compound  space group  system  method  remark  result  lab value
MgIrCu2  #123  -  PET-OMat-S (machine-learned potential)  without LO-TO splitting  top optical phonon 320 cm⁻¹  -
Cu2CdSiSe3Te  Cm  -  HSE06  without LO-TO splitting  top optical phonon 411 cm⁻¹  -
CaCu2Ge2  #139  -  TM  -  volume 16.8 Å³ per atom  -
ZrNb2Al2  P4/mbm  -  PBEsol  -  volume 17.7 Å³ per atom  -
NaLiMgSe2  #156  -  r2SCAN  -  theoretical band gap 2.83 eV  -
VMn2Al  Fm-3m  -  AM05  doubtful  energy of formation -0.32 eV per atom  -
Mg3GeN  #221  -  MS2  -  density of states within about 0.2 eV of the Fermi level 0.549 states/eV per atom  -
MoIr2Al  #123  -  SCAN+rVV10  -  density of states within about 0.2 eV of the Fermi level 0.234 states/eV per atom; mean Fermi velocity 8.476 10⁵ m/s  -
AgCdCl3  #12  -  PBEsol  doubtful  hole mass (harmonic mean over directions) 1.935 m_e  -
CaIrO3-type MgGeO3  -  -  r2SCAN  -  energy of formation -2.21 eV per atom  MgGeO3 (phase not stated): formation enthalpy -1208.3 kJ/mol, or -2.5046 eV/atom (298 K)
ordered CdS0.2Se0.4Te0.4  #160  -  r2SCAN  -  theoretical band gap 0.52 eV  -
Nb6IrSn  Pm-3  -  LDA  -  density of states within about 0.2 eV of the Fermi level 1.132 states/eV per atom  -
Ba2Cu2Cd2S5  C2/m  -  SG4  -  energy of formation -1.02 eV per atom  -
Mg2BeHg3Te6  #156  -  LDA  doubtful: it includes the strain energy of another functional's geometry  energy of formation -0.35 eV per atom  -
HgSiTe  #156  -  HSE06  -  theoretical band gap 0.00 eV  -
VMoP2  Pmm2  3 + 3 superlattice  r2SCAN  -  density of states within about 0.4 eV of the Fermi level 0.491 states/eV per atom  -